According to r2SCAN molecular dynamics, a recoiling S atom in WS2 (2H polytype, bonded to 3 W, 150-atom cell at 0 K, at r2SCAN+rVV10's lattice, kicked along [-0.11 -0.89 1 -0.55], 104° from pointing at a bonded neighbour, on a line that passes 1.1 Å from the S atom 4.7 Å ahead, one trajectory after a recoil of 15.7 eV) has a kinetic energy of the primary knock-on atom at 442.03 fs of 0.95 eV. At the LAK on r2SCAN geometries level, a Zn atom (bonded to 4 O; 3.39 Å from the defect) at an O vacancy (charge +2; the missing O was bonded to 1 Ga and 2 Zn; nearest metals Zn at 2.1 Å, Zn at 2.3 Å, Ga at 2.9 Å, Zn at 3.1 Å and Zn at 3.2 Å) in amorphous In-Ga-Zn oxide (In:Ga:Zn = 1:1:4) (remark: such values missed their lab check; a learned potential made the glass) shows a ⁶⁷Zn quadrupolar coupling constant C_Q of 21.0 MHz.